Simulation summary

Q: What does r2SCAN+D3(BJ)-ATM give for Si_S in 1T-hafnium disulfide (P3̄m1) (substituted fraction x = 1/18) (remark: doubtful: the moment doesn't fit the electron count, so bands are partly filled on this k-mesh)?
A: The total spin moment ms of the cell is 1.75 μ_B and the largest single-site spin moment (m_max) is 0.531 μ_B.

Task: estimate the HSE12 result for neutral V_Cl in Fr₂MoCl₆ (Fm3̄m) (periodic cell with 36 atoms).
Answer: total spin moment ms of the cell 9 μ_B and largest single-site spin moment (m_max) 2.149 μ_B

Task: estimate the r2SCAN+D3(BJ) result for neutral V_Al (5-fold site) in Y₄Al₄O₁₁ (Pm) (periodic cell with 38 atoms).
Answer: total spin moment ms of the cell 1 μ_B and largest single-site spin moment (m_max) 0.037 μ_B

Task: estimate the PBEsol result for Si_P in a sheet of P₂WO₈ (substituted fraction x = 1/6) (remark: doubtful: the cell isn't fully relaxed).
Answer: total spin moment ms of the cell 1 μ_B and largest single-site spin moment (m_max) 0.529 μ_B

Task: estimate the PBEsol result for Pt_Li in LiSr₂SiO₄F (P2₁/m) (substituted fraction x = 1/4).
Answer: total spin moment ms of the cell 1 μ_B and largest single-site spin moment (m_max) 0.494 μ_B

Q: What does PBEsol+SOC give for Ta_Ti in tetragonal zinc orthotitanate (substituted fraction x = 1/4)?
A: The total spin moment ms of the cell is 0.924 μ_B, the largest single-site spin moment (m_max) is 0.344 μ_B and the max. abs. orbital moment on a single atom is 0.014 μ_B.

Q: What does r²SCAN give for Br substituting for O in akimotoite (MgSiO3) (R-3) (16.7% Br)?
A: The total spin moment ms of the cell is 1 μ_B and the largest single-site spin moment (m_max) is 0.126 μ_B.

Q: What does LDA give for O_N in KCN (potassium cyanide) (Pmmn) (substituted fraction x = 1/8)?
A: The total spin moment ms of the cell is 1 μ_B and the largest single-site spin moment (m_max) is 0.644 μ_B.